Simulation summary

r2SCAN meta-GGA gives Si: the Si(001) surface with 1 Si and 4 H added, structure 49338b an energy relative to the initial configuration of 0.56 eV.